Task: estimate the r²SCAN result for Pt₂Cu₃Al₂ (space group No. 160).
Answer: formation energy -0.24 eV per atom

Task: estimate the r²SCAN result for Pt₂NiGe₄ (space group No. 166).
Answer: formation energy -0.29 eV per atom

Q: What does HSE06 give for YTi6Sn4 (space group R-3m) (remark: doubtful: it includes the strain energy of another functional's geometry)?
A: The formation energy is -0.46 eV per atom.

Task: estimate the PBEsol result for La₂Zn₂In (space group No. 127).
Answer: formation energy -0.40 eV per atom

Task: estimate the PBEsol result for Sc₄TiN₄ (space group No. 87).
Answer: formation energy -1.83 eV per atom

Task: estimate the optPBE-vdW result for ordered Ta₀.₆Nb₀.₄C (space group No. 71) (remark: doubtful: it includes the strain energy of another functional's geometry).
Answer: formation energy -0.67 eV per atom

Task: estimate the LDA result for V₄Al₃ (space group No. 139) (remark: doubtful: it includes the strain energy of another functional's geometry).
Answer: formation energy -0.20 eV per atom

Task: estimate the SevenNet-l3i5 (machine-learned potential) result for MnFeCo₂ (space group No. 119).
Answer: formation energy -0.01 eV per atom

Task: estimate the LDA result for KNa₂Au₃AsP (space group No. 160).
Answer: formation energy -0.41 eV per atom

Q: What does HSE06 give for Be₄CdZn₃Te₈ (space group No. 156)?
A: The formation energy is -0.49 eV per atom.

Q: What does PBEsol give for Ba₂ScBiO₂Te₃ (space group No. 8)?
A: The formation energy is -1.81 eV per atom.

Task: estimate the PBEsol result for CdGeO₃ (space group No. 15).
Answer: formation energy -1.49 eV per atom

Task: estimate the HSE06 result for AgAl (space group No. 11) (remark: doubtful: it includes the strain energy of another functional's geometry).
Answer: formation energy -0.04 eV per atom

Task: estimate the r²SCAN result for Al₅N₄P (space group No. 44).
Answer: formation energy -1.31 eV per atom

Q: What does rVV10 give for an isolated sheet of Sn₃S₄Se₂ (space group No. 146) (1 layer thick)?
A: The formation energy is -0.33 eV per atom.

Task: estimate the r²SCAN result for Rh₂Si (space group No. 62).
Answer: formation energy -0.75 eV per atom